[r²SCAN-L] pyrite platinum pernitride, substitutional Cr on the Pt site, 1 in every 8 substituted (remark: doubtful: the moment doesn't fit the electron count, so bands are partly filled on this k-mesh): theoretical largest energy gap near the Fermi level = 0.758 eV, theoretical HOMO-LUMO gap = 0.000 eV
[HISS] Zr2Sn2S7Se (P3m1), Br substituting for S (site 5 of 7), 3.57% Br: theoretical largest energy gap near the Fermi level = 1.258 eV, theoretical HOMO-LUMO gap = 0.000 eV
[M05-2X] Ca2BN2F (Pnma), Si substituting for B, 1 in 8: theoretical largest energy gap near the Fermi level = 4.302 eV, theoretical HOMO-LUMO gap = 4.302 eV, M_tot per cell = 1 Bohr magnetons, largest atomic spin magnetic moment = 0.141 Bohr magnetons
[HSE06] Al5InP6 (No. 21), neutral P vacancy (next to 4 Al), calculated in a cell of 24 atoms (remark: doubtful: the moment doesn't fit the electron count, so bands are partly filled on this k-mesh): theoretical largest energy gap near the Fermi level = 0.945 eV, theoretical HOMO-LUMO gap = 0.000 eV, M_tot per cell = 0.750 Bohr magnetons, largest atomic spin magnetic moment = 0.051 Bohr magnetons
[DSH] STe2Zn3 (No. 21), substitutional Cd on the Zn site (next to 4 Te), 1 in every 12 substituted: theoretical largest energy gap near the Fermi level = 1.113 eV, theoretical HOMO-LUMO gap = 1.113 eV
[r2SCAN] Al3Ga2N8Sc3 (No. 156), substitutional Zn on the Ga site (site 2 of 2), 1 in every 6 substituted (remark: doubtful: the moment doesn't fit the electron count, so bands are partly filled on this k-mesh): theoretical largest energy gap near the Fermi level = 2.710 eV, theoretical HOMO-LUMO gap = 0.000 eV
[HSE06] Ag2Al2SSe3 (C2): theoretical largest energy gap near the Fermi level = 2.543 eV, theoretical HOMO-LUMO gap = 2.543 eV
[M06-SX] europium hydride chloride (No. 129), substitutional La on the Eu site, 1 in every 8 substituted: theoretical largest energy gap near the Fermi level = 1.643 eV, theoretical HOMO-LUMO gap = 0.000 eV